Computed values

## Al atom at the [1$\bar{1}$00]-axis symmetric tilt grain boundary on the (11$\bar{2}$4) plane of hcp Ru, one Ru atom replaced by solute per 0.65 nm² of GB, 1.2 Å from the boundary plane
r2SCAN meta-GGA results
remark: this method missed its lab check
segregation energy from a substitutional site in bulk Ru (negative if bound): -0.52 eV

## 4H-SiC (P6$_{3}$mc, No. 186), substitutional Pd on the Si site, at the h site of Si, total magnetic moment 3 μ_B for q = -1 and 2 μ_B for q = -2
DD-r2SCAN results
remark: such values missed their lab check
vertical emission energy if radiative (electron capture at charge -1): 0.50 eV
vertical photoionization energy (electron release from charge -2): 1.03 eV
vertical emission energy if radiative (hole capture at charge -2): 2.47 eV
vertical photoionization energy (hole release from charge -1): 3.00 eV

## *SiH$_{2}$N(C(CH$_{3}$)(NCH$_{3}$))(CH$_{3}$) → *Me-amd + *SiH$_{2}$ on RuSi(110) (CsCl type, Ru/Si-term.), Me-amd: N,N'-dimethylacetamidinate
r2SCAN+rVV10//rev-vdW-DF2 results
remark: not checked against measurements
reaction energy (each species adsorbed separately): 0.34 eV

## interstitial H in amorphous In-Ga-Zn oxide (In:Ga:Zn = 5:1:6), charge 0, with H bonded to Zn at 1.74 Å, and 2.26 Å from the nearest O
r2SCAN meta-GGA results
remark: a learned potential made the glass
Bader charge of H: -0.19 e